Simulation summary

We ran PBEsol on Sc$_2$SbTe in R$\bar{3}$m, #166 and found that its density of states within about 0.2 eV of the Fermi energy is 0.508 states/eV per atom, its average v$_F$ is 5.006 10⁵ m/s, its Hill-averaged shear modulus G$_H$ is 38.62 GPa, its polycrystalline Young's modulus (Hill) is 97.80 GPa, its elastic tensor component C$_{11}$ is 119.2 GPa and its elastic tensor component C$_{12}$ is 37.82 GPa. When NaH$_3$N$_3$C$_3$O$_3$Cl in R3m, #160 (-0.75% (0001) biaxial strain) is calculated with PBEsol, the theoretical bandgap is 4.78 eV.